formula & system & functional & remark & result \\
\hline
clean β-Si3N4(0001) surface & surface Si atom (bonded to 3 N, and to C of the adsorbate; 0.2 Å below the adsorbate-free surface's top heavy atom) beside reacted SiMe3(NHSiMe3) (split into C5H16NSi2 (on N and Si) and CH3 (on Si)), coverage 0.67 × 10¹⁴ cm⁻² & PBEsol ΔSCF on r²SCAN+rVV10 geometries & its lab check passed, but had no case like this; the surface is metastable, as it has a lower form; other products may be lower & core-level Si 2p3/2 binding energy (from the vacuum level of the adsorbate-free surface, calibrated to one measured line) 106.91 eV; core-level Si 2p3/2 binding-energy shift (relative to the substrate's own line) 0.18 eV \\
a-HfO2 functionalized with OH at 6.7 groups/nm² & Si atom (bonded to 2 Cl, and to O of the surface) of intact adsorbed SiCl2, coverage 0.84 × 10¹⁴ cm⁻² & HSE06 ΔSCF on r²SCAN+rVV10 geometries & its lab check passed, but had no case like this; one small patch, and a learned potential made the glass; a bond of the surface opens & core-level Si 2p3/2 binding energy (from the vacuum level of the adsorbate-free surface, calibrated to one measured line) 105.40 eV \\
bare C54-phase TiSi2(001) & surface Si atom (bonded to Si and 4 Ti, and to W of the adsorbate; 0.1 Å below the adsorbate-free surface's top heavy atom; one of 2 alike) beside intact adsorbed WCl5, coverage 0.64 × 10¹⁴ cm⁻² & RPBE ΔSCF on r²SCAN+rVV10 geometries & its lab check passed, but had no case like this; the thin slab distorts; the surface is metastable, as it has a lower form; at best metastable, as a reacted form is lower & core-level Si 2p3/2 binding energy (from the Fermi level, calibrated to one measured line) 99.25 eV; core-level Si 2p3/2 binding-energy shift (relative to the substrate's own line) 0.17 eV \\
α-cristobalite SiO2(101) at a surface chlorine coverage of 4.9 nm⁻² & surface Si atom (bonded to 3 O, and to C of the adsorbate; 2.3 Å below the adsorbate-free surface's top heavy atom) beside reacted GaMe3 (split into C2H6ClGa (with Cl from the slab, with no bond to the surface) and CH3 (on Si)), coverage 0.61 × 10¹⁴ cm⁻² & PBEsol ΔSCF on r²SCAN+rVV10 geometries & its lab check passed, but had no case like this; other products may be lower & core-level Si 2p3/2 binding energy (from the vacuum level of the adsorbate-free surface, calibrated to one measured line) 107.96 eV; core-level Si 2p3/2 binding-energy shift (relative to the substrate's own line) -0.81 eV \\
Si(111) slab with every first-layer Si singly terminated by H & surface Si atom (bonded to H and 3 Si, and to B of the adsorbate; level with the adsorbate-free surface's top heavy atom) beside intact adsorbed BH3, coverage 0.87 × 10¹⁴ cm⁻² & PBEsol ΔSCF on r²SCAN+rVV10 geometries & its lab check passed, but had no case like this & core-level Si 2p3/2 binding energy (from the vacuum level of the adsorbate-free surface, calibrated to one measured line) 104.96 eV; core-level Si 2p3/2 binding-energy shift (relative to the substrate's own line) 0.83 eV \\